Calculated properties

TiNb2Mo3 (P4/mmm), (101) surface, 12.0 Å film
functional: PBEsol
electronic density of states near the Fermi level (within about 0.2 eV): 1.116 states/eV per atom

orthorhombic TiNi2Cu(1 0 0) (Pmmn), 6.3 Å film
functional: optPBE-vdW
electronic density of states near the Fermi level (within about 0.2 eV): 0.422 states/eV per atom